Compound, Space group, Functional, Density of electronic states g(E) within roughly 0.4 eV on either side of the Fermi level [states/eV per atom], VRH shear modulus G [GPa], Hill-averaged Young's modulus [GPa], Second-order elastic constant C11 [GPa], Second-order elastic constant C12 [GPa], Second-order elastic constant C44 [GPa]
PdTi6Sb, Pm-3, PBEsol, 1.144, 64.56, 167.5, 237.4, 87.71, 58.48